Calculated properties

Crystal  Case  Functional  Remark  Result
a free-standing (001) film of 6 cation layers cut from tetragonal (P42/nmc) Hf0.5Zr0.5O2  indexed on a 3.6 × 3.6 × 5.2 Å cell, Hf and Zr in alternate planes, with 1 HF taken up on each face per 26 Å² cell  r2SCAN+rVV10  not checked against measurements; the film left that phase as it relaxed, and what it became depends on the search  average metal–fluorine bond distance for surface F bonded to 2 cations 2.11 angstrom; Bader partial charge averaged over surface fluorine atoms bridging 2 cations -0.75 e; average metal–oxygen bond distance for surface O bonded to 2 cations 1.99 angstrom; Bader partial charge averaged over surface oxygen atoms bridging 2 cations -1.22 e; average metal–oxygen bond distance for surface O bonded to 3 cations 2.14 angstrom; Bader partial charge averaged over surface oxygen atoms bridging 3 cations -1.34 e
free-standing ZrO2 slab (parent phase: polar orthorhombic Pca21, orientation: (111), cation layers: 2)  polar axis c, with 4 × (O replaced by 2 F) on each face per 46 Å² cell, faces named by its polarization as cut  r2SCAN+rVV10  not checked against measurements; the film left that phase as it relaxed, and what it became depends on the search; the phase may yet survive in DFT  mean bond length of F bound to 2 cations (inside the film) 2.18 Å; mean Bader charge of F bound to 2 cations (inside the film) -0.78 e; mean bond length of F bound to 3 cations (inside the film) 2.26 Å; mean Bader charge of F bound to 3 cations (inside the film) -0.79 e